r2SCAN meta-GGA predicts that orthorhombic SrPtAl4 (space group Cmcm) has a field gradient Vzz (Pt) of 5.59 ×10²¹ V/m² and a field gradient's asymmetry (Pt) of 0.82.
r²SCAN+rVV10 predicts that C15 KBi2 has a formation energy with spin-orbit coupling of -0.379 eV/atom.
r2SCAN meta-GGA predicts that 193Ir Mössbauer spectroscopy of hexagonal La3Mg3Ir2Pt (space group P-62m) has a quadrupole splitting (Ir) of 2.53 mm/s, a field gradient Vzz (Ir) of 16.4 ×10²¹ V/m² and a field gradient's asymmetry (Ir) of 0.00.
r²SCAN + SOC gives Mg2CrNb2O8 (space group C2/c) an orbital moments (spins along [−0.34 0 1], Cr) of -0.031 μB, an orbital moments (spins along [−0.34 0 1], Nb) of -0.002 μB and an orbital moments (spins along b, Nb) of -0.002 μB.
r²SCAN+rVV10 with HSE06 band edges predicts that single-layer BiOBr contacted by Sb(0001) (remark: this method failed a lab check: a barrier's change between two contacts, against spectra) has an electron barrier of -0.241 eV.
r2SCAN meta-GGA predicts that tetragonal Ca2PtGe2 (space group P4/mbm) has a field gradient Vzz (Pt) of 13.0 ×10²¹ V/m² and a field gradient's asymmetry (Pt) of 0.00.
r2SCAN meta-GGA predicts that CoNi8Ir2 (space group C2/m) has a field gradient's asymmetry (Co) of 0.76, a field gradient Vzz (Ir) of -2.60 ×10²¹ V/m² and a field gradient's asymmetry (Ir) of 0.92.
r2SCAN meta-GGA gives AgIr2S4 (space group Fd-3m) a field gradient Vzz (Ir) of -12.0 ×10²¹ V/m², a field gradient's asymmetry (Ir) of 0.00, a quadrupole coupling size (Ir) of 237 MHz and a highest NQR line (Ir) of 119 MHz.
r²SCAN with HSE06 band edges gives Bi on Hf's site in HfO2 (space group Pca21) (in the growth that favours it most) (remark: further charges may be stable) a formation energy with Fermi level in mid gap of 0.39 eV.
r2SCAN meta-GGA gives tetragonal Ca2Cu3AuAs4 (space group P-4m2) a field gradient Vzz (Au) of -2.81 ×10²¹ V/m² and a field gradient's asymmetry (Au) of 0.00.
r²SCAN with HSE06 band edges predicts that Al on Zn's site in AgZn2GaO4 (space group I-42m) (in equilibrium with the phases into which the crystal would decompose) (remark: further charges may be stable) has a formation energy with Fermi level in mid gap of 0.50 eV.
r2SCAN meta-GGA gives Ba2FeSnO6 (space group Fm-3m) a spin wave stiffness of 240 meV Å² and an exchange stiffness of 2.9 pJ/m.
r2SCAN meta-GGA gives orthorhombic MnAg2Au (space group Pmm2) a field gradient Vzz (Au) of -6.63 ×10²¹ V/m² and a field gradient's asymmetry (Au) of 0.31.
r2SCAN meta-GGA gives CePtSi (space group I41md) a field gradient Vzz (Pt) of 45.5 ×10²¹ V/m² and a field gradient's asymmetry (Pt) of 0.01.
r²SCAN + SOC gives FePd6In (space group P4/mmm) a magnetic anisotropy constant of -0.30 MJ/m³ and a magnetic anisotropy energy of -0.23 meV per magnetic atom.
r²SCAN+rVV10 with HSE06 band edges gives the orthorhombic ZnAs(010)/palmierite-type Sr3V2O8(01-12) heterointerface a valence offset (film less substrate) of 3.43 eV and a conduction offset (film less substrate) of -0.90 eV.
r²SCAN + SOC gives orthorhombic K2NiMnS4 (space group Fddd) a magnetic anisotropy constant of 0.082 MJ/m³ and a magnetic anisotropy energy of 0.050 meV per magnetic atom.
r2SCAN meta-GGA gives triclinic Ti2O(PO4)2 (space group P-1) (at T = 600 K) a lattice thermal conductivity of 1.9 W/(m K), an isotopically pure lattice thermal conductivity of 1.9 W/(m K), a lattice thermal conductivity in 100 nm grains of 1.8 W/(m K), a lattice thermal diffusivity of 0.83 mm²/s and a heat capacity weighted anharmonic linewidth percent of frequency of 4.0.
r²SCAN with HSE06 band edges predicts that a Gd_Ba center in triclinic BaSi7P10 (space group P1) (growth conditions giving the lowest defect formation energy) (remark: further charges may be stable) has a formation energy with Fermi level at valence band top (charge +1) of 0.28 eV and a formation energy with Fermi level at valence band top (charge 0) of 1.52 eV.
r²SCAN+rVV10 with HSE06 band edges gives Fd-3m Bi2Sn2O7(110) on P42/mnm MgH2(100) a valence offset (film less substrate) of -0.20 eV and a conduction offset (film less substrate) of -1.69 eV.
r²SCAN + SOC gives tetragonal CaMnRuAs2 (space group I-4m2) an orbital moments (spins along [−0.06 0 1], Mn) of 0.028 μB, an orbital moments (spins along [−0.06 0 1], Ru) of 0.003 μB, an orbital moments (spins along [−0.06 0 1], As) of 0.004 μB, an orbital moments (spins along b, Mn) of 0.022 μB and an orbital moments (spins along b, As) of 0.003 μB.
r²SCAN + SOC gives ZrCoSn (space group P-62m) a magnetic anisotropy constant of -0.098 MJ/m³ and a magnetic anisotropy energy of -0.048 meV per magnetic atom.
r2SCAN meta-GGA predicts that orthorhombic BaPtGe2 (space group Cmcm) has a field gradient Vzz (Pt) of 8.89 ×10²¹ V/m² and a field gradient's asymmetry (Pt) of 0.72.
r2SCAN meta-GGA gives amorphous Zr70Y30 (remark: a learned potential made the glass) a Young's modulus of 48.573 GPa.